Simulation summary

bare tungsten(110), tetrakis(dimethylamido)hafnium adsorbed on a full inhibitor layer of (dimethylamino)trimethylsilane (bound by SiMe3(NMe2) → SiC5H14N* + ½ H2; 2.0 per nm²), less one molecule per cell,, 1.48 nm² supercell; transition-state theory on rev-vdW-DF2//r²SCAN+rVV10 (remark: not checked against measurements; with estimated vibrations); Arrhenius parameter E$_a$ of molecular desorption at 250 °C 1.86 eV; log10 of the molecular desorption rate constant in s⁻¹ at 150 °C 1.6; log10 of the molecular desorption rate constant in s⁻¹ at 250 °C 5.8; log10 of the molecular desorption rate constant in s⁻¹ at 350 °C 8.7
β-Si3N4(0001) with 6.0 F and 6.0 NH per nm², O atom (in C4H12HfO4; bonded to C and Hf; accepting an H bond from N) of reacted Hf(OMe)4 (turned into C4H12FHfO4 (with F from the slab, on Si)), coverage 0.67 per nm²; r²SCAN ΔSCF on r²SCAN+rVV10 geometries (remark: its lab check passed, but had no case like this; other products may be lower); O 1s core-electron binding energy (CEBE) from the adsorbate-free substrate's vacuum level on a scale anchored to one measured line 536.55 eV
amorphous oxide with a metal composition of In:Ga:Zn = 4:2:3, Ga atom (bonded to 4 O; 3.37 Å from the defect) at interstitial H (charge +1; as a hydroxyl; nearest metals Zn at 2.5 Å, In at 2.6 Å, Ga at 2.6 Å, In at 3.3 Å and Ga at 3.4 Å); DFT-r2SCAN (remark: such values missed their lab check; a learned potential made the glass; includes a lasting rearrangement of the glass); ⁷¹Ga quadrupole coupling constant (C_Q) -21.5 MHz; EFG asymmetry parameter η 0.74
pair of neutral V and Cd atoms in vacuum, lowest-energy state found, with respect to the isolated atoms; scalar-relativistic LDA (remark: not checked against measurements); interaction energy at a separation of 0.25 Å 11225.1 eV; interaction energy at a separation of 0.3 Å 7266.7 eV; interaction energy at a separation of 0.35 Å 4885.6 eV; interaction energy at a separation of 0.4 Å 3412.8 eV; interaction energy at a separation of 0.45 Å 2457.8 eV; interaction energy at a separation of 0.5 Å 1820.4 eV
polar orthorhombic (Pca21) Hf0.5Zr0.5O2 with Gd on 6.25% of the cation sites and compensating vacancies on 1.56% of the O sites, (001) film at -2% biaxial strain, one quasi-random Hf15Zr15Gd2O63 cell, uniform polarization reversal with the polar and spacer layers swapping roles; DFT-r2SCAN (remark: the same calculation in r2SCAN+rVV10 missed its lab check; real films switch at far lower fields); forward-switching intrinsic E$_c$, from the steepest gradient of the energy–polarization path 11.3 MV/cm; intrinsic E$_c$ from the steepest slope of the path (backward) 7.1 MV/cm
ZrO$_2$:Ge (Pca2₁, Ge on 6.25% of cation sites), ε = -2% (biaxial), (111) film, Zr$_{30}$Ge$_2$O$_{64}$ SQS supercell, uniform P reversal along the tetragonal-mediated path; r²SCAN+rVV10 (remark: this method missed its lab check; the path passes a structure below both polar states; real films switch at far lower fields); forward-switching intrinsic E$_c$, from the steepest gradient of the energy–polarization path 11.2 MV/cm; intrinsic E$_c$ from the steepest slope of the path (backward) 11.8 MV/cm
the reaction IrH(PF3)4(g) + 1/2 HCOOH(g) → Ir(s) + 4 PF3(g) + 1/2 HCHO(g) + 1/2 H2O(g); CCSD(T) with measured sublimation enthalpies; enthalpy change of the reaction at 298 K 2.70 eV
the gas-phase dissociative electron attachment e⁻ + NbCl4(NHMe) → NbCl4⁻ + NHMe; r²SCAN-D4//ωB97X-D3(BJ) (remark: not checked against measurements); thermodynamic threshold (T = 0 K) 0.19 eV
wurtzite AlN with Y on 33.3% of the cation sites, (0001) film at -1% biaxial strain, one quasi-random Al32Y16N48 cell, single domain; DFT (LDA) (remark: the same calculation in r2SCAN+rVV10 missed its lab check); piezoelectric strain coefficient d$_{33}$,f of a clamped thin film, normal to the film plane 9.06 pm/V
monoclinic ZrO$_2$(-111), hydroxylated (4.5 bridging OH per nm²), reaction Zr(NMe2)4 → Zr(NMe2)3* + NMe2* (Zr(NMe2)4 = tetrakis(dimethylamido)zirconium) at a full inhibitor layer of bis(dimethylamino)dimethylsilane (bound by SiMe2(NMe2)2 + H* → SiC4H12N* + C2H7N; 2.3 per nm²), supercell area 1.33 nm², p$_{gas}$ = 10 Pa; transition-state theory on ωB97M-V//r²SCAN+rVV10 (remark: not checked against measurements; from a constrained structure, not a true saddle; the final products' energy is unknown; the reference layer relaxed to a lower form; with estimated vibrations); lg(r$_{net}$ / s⁻¹) per site, competing pathways excluded, T = 150 °C -63.4; lg(r$_{net}$ / s⁻¹) per site, competing pathways excluded, T = 250 °C -52.9; lg(r$_{net}$ / s⁻¹) per site, competing pathways excluded, T = 350 °C -45.7
H-passivated Ge(100)-2×1 with each dimer atom bonded to one H, PCl3 adsorbed, 1.28 nm² supercell; transition-state theory on ωB97M-V//r²SCAN+rVV10 (remark: not checked against measurements); log10 of the molecular desorption rate constant in s⁻¹ at 150 °C 12.4
amorphous oxide of Ga and Zn in the atomic ratio 1:2, Zn atom (bonded to 4 O; 2.63 Å from the defect) at an O vacancy holding two H (charge +2; as one H on metal and a hydroxyl; the missing O was bonded to 1 Ga and 3 Zn; nearest metals Ga at 1.9 Å, Zn at 1.9 Å, Zn at 2.1 Å, Zn at 2.8 Å and Zn at 3.3 Å); LAK on r²SCAN geometries (remark: such values missed their lab check; a learned potential made the glass); C_Q(⁶⁷Zn) 13.6 MHz
CCHC(O)CHCCHC(ads) → CCHCCHCO(ads) + CHC(ads) on Ru(0001); RPBE//rev-vdW-DF2 (remark: not checked against measurements); energy of reaction with all species adsorbed separately 0.10 eV
amorphous SiO$_2$ surface with 4.1 OH groups per nm², band of the C-H stretch of CH3 bonded to N (the lower in wavenumber of 2 such; 2 modes per cell) at the reacting site after the step O-H* + SiMe2(NMe2)2 → O-SiMe(NMe2)2* + CH4, cell area 1.5 nm²; rev-vdW-DF2 (remark: not checked against measurements; one small patch, and a learned potential made the glass; the product may have lower forms); IR intensity per cell from the dynamic dipole normal to the surface 8.3 km/mol
CdI2-type hafnium(IV) sulfide, point defect P$_{i}$; r²SCAN+rVV10; QTAIM charge of the P atom with the defect in the -1 charge state -0.15 e
Σ5 (210)[001] symmetric tilt grain boundary of Cu3Au-type Al$_3$Sc with substitutional Cl on Al sites, boundary loaded with 0.89 solute atoms per nm²; RPBE (remark: not checked against measurements); ΔE$_{seg}$, most stable site, referenced to the like site in bulk Al$_3$Sc (negative for binding) -1.27 eV
gaseous WF4Cl, name: chlorotetrafluorotungsten; CCSD(T)//ωB97X-D3(BJ) (remark: not checked against measurements); VIE 9.26 eV; IE_ad 8.90 eV; vertical EA 1.79 eV; EA (adiabatic) 2.66 eV; VDE (anion) 3.23 eV
Ga$_2$O$_3$ with an amorphous structure, O atom (bonded to 3 Ga; 3.48 Å from the defect) at an O vacancy holding two H (charge 0; as two H on metals; the missing O was bonded to 3 Ga; nearest metals Ga at 1.8 Å, Ga at 1.8 Å, Ga at 2.5 Å, Ga at 3.1 Å and Ga at 3.5 Å); DFT-r2SCAN (remark: such values missed their lab check; a learned potential made the glass); C_Q(¹⁷O) 6.04 MHz; EFG asymmetry parameter η 0.43
In$_2$O$_3$ with an amorphous structure, O atom (bonded to 4 In; 2.21 Å from the defect) at interstitial H (charge -1; as a hydroxyl; nearest metals In at 2.6 Å, In at 2.7 Å, In at 2.7 Å, In at 2.8 Å and In at 2.9 Å); HSE06 on r²SCAN geometries (remark: such values missed their lab check; a learned potential made the glass; it may ionize in a larger cell; metals trap two of the electrons, and in HSE06 such forms are almost never as stable as charge +1); C_Q(¹⁷O) 1.25 MHz
underdense amorphous InGaZnO$_4$ of density 4.75 g/cm³, O atom (neighbours Ga at 1.85 Å (which has 4 O), In at 2.09 Å (4 O), In at 2.39 Å (6 O); 3.19 Å from the defect) at an O vacancy (charge +1; the missing O was bonded to 3 In; nearest metals In at 2.0 Å, In at 2.3 Å, In at 2.4 Å, Ga at 3.3 Å and Ga at 3.7 Å); LAK on r²SCAN geometries (remark: a learned potential made the glass; this form is never the stable one in HSE06); s-orbital spin population in the atom's PAW sphere 0.006 electrons; n$_p$↑ − n$_p$↓ within the atomic PAW sphere 0.091 electrons
Ti(NH$_3$)F$_4$* dissociation to Ti(NH$_2$)F$_4$* + H* on the TiN(100) surface exposing both N and Ti; harmonic transition-state theory on RPBE//rev-vdW-DF2; log₁₀ of the forward rate constant k$_f$ (s⁻¹) at 200 °C -3.7; log₁₀ of the forward rate constant k$_f$ (s⁻¹) at 300 °C -1.0; log₁₀ of the forward rate constant k$_f$ (s⁻¹) at 400 °C 0.8; log10 k$_b$ (s⁻¹ per site, unit coverages) at 300 °C 3.4
pair of neutral P and Lu atoms in vacuum, lowest-energy state found, with respect to the isolated atoms; scalar-relativistic r²SCAN (remark: not checked against measurements); interaction energy at a separation of 1.2 Å 47.78 eV; interaction energy at a separation of 1.3 Å 30.52 eV; interaction energy at a separation of 1.4 Å 19.49 eV; interaction energy at a separation of 1.5 Å 12.11 eV; interaction energy at a separation of 1.6 Å 6.963 eV; interaction energy at a separation of 1.8 Å 0.747 eV
Hf-alloyed SrTiO$_3$ perovskite with 6 Hf on the Ti sublattice per 8 formula units, P21, one SQS, σ$_{ij}$ = 0; DFT-PBEsol (remark: not checked against measurements); computed energy band gap 3.07 eV
HCl on the silicon-terminated PtSi(011) surface, Miller index referred to axes b < a < c; rev-vdW-DF2 (remark: this method missed its lab check on binding energies); harmonic free energy of adsorption at 10 Pa and 200 °C 0.72 eV; harmonic free energy of adsorption at 10 Pa and 300 °C 0.91 eV; harmonic free energy of adsorption at 10 Pa and 400 °C 1.10 eV